Simulation summary

When the Ba₂Ca₂SbBiS (100) surface (No. 107) (d_slab = 7.8 Å) is calculated with mBEEF, the workfunction is 2.92 eV.
We ran vdW-DF2 on the YCa₈ (001) surface (No. 139) (d_slab = 10.9 Å) (remark: doubtful: it includes the strain energy of another functional's geometry) and found that its surface energy σ is 0.46 J m⁻².